{"compound": "hexagonal gallium titanium nitride (GaTi₄N₃)", "space_group": "P6₃/mmc", "system": "He interstitial (Heᵢ)", "method": "r2SCAN", "single-atom helium binding energy in the host [eV]": -3.33, "effective volume of one added helium atom [Å3]": 6.7, "change in the cell's net magnetic moment due to a single helium interstitial [μB]": 0.00}
{"compound": "wolframite-type NiWO₄", "method": "r²SCAN+U", "formation energy E_f of the most favorable swap defect between two different elements [eV]": 4.48}
{"compound": "orthorhombic Rb₅As₂Br₂", "space_group": "Cmce", "method": "HSE06", "calculated minimum vertical gap between the valence and conduction bands [eV]": 0.70}
{"compound": "triclinic Hg₃Cd₈GeS₁₂", "space_group": "P1", "method": "HSEsol", "calculated band-gap energy [eV]": 1.1}
{"compound": "monoclinic Mg-Ag-Cd compound MgAg₂Cd₂", "space_group": "C2/m", "system": "(11-2)-oriented surface", "method": "r2SCAN", "adsorption energy of intact CO₂ (r²SCAN) [eV]": -0.57}
{"compound": "rhombohedral lutetium tungsten nitride (LuWN₃)", "space_group": "R3c", "method": "an optimally tuned hybrid with spin-orbit coupling", "calculated band-gap energy [eV]": 2.1}
{"compound": "Nb3Sb2Te5", "space_group": "P42/mnm", "system": "(221) surface", "method": "r2SCAN", "remark": "may be polar", "surface energy σ [J/m²]": 0.9}
{"compound": "Ta2Rh5Ge", "space_group": "P4/mmm", "method": "r2SCAN", "bulk modulus B [GPa]": 262}
{"compound": "monoclinic Pb₂GeTe₂Se₂", "space_group": "P2₁/m", "method": "r²SCAN+rVV10", "formation energy [eV atom⁻¹]": -0.4}
{"compound": "CdI2-type GeS₂", "system": "NM calculation", "method": "r²SCAN+rVV10", "density [g/cm^3]": 3.82, "cohesive energy per atom [eV atom⁻¹]": 3.69, "measured": "GeS2 (orthorhombic, Fdd2): density = 2.94 g/cm³ (287 K); GeS2 (phase not stated): cohesive energy = 3.63 eV per atom (heats of formation)"}
{"compound": "tetragonal Fe-Al compound FeAl₃", "space_group": "P4₂/mnm", "system": "(101)-oriented surface, NM calculation", "method": "r²SCAN+rVV10", "remark": "may be polar", "surface energy σ [J/m²]": 2.2}
{"compound": "trigonal barium manganese niobium oxide (Ba₃MnNb₂O₉)", "space_group": "P-3m1", "method": "a search for hops corrected in HSE06 (with a learned potential, which alone relaxed some or all structures)", "Em (H_i, lowest-barrier path, HSE06) [eV]": 0.567}